[LDA] TiSn₃Se₈ (space group No. 164), Bi replacing Sn (BiSn) (site 2 of 2), on 1 of 9 sublattice sites: substitution energy = 0.90 eV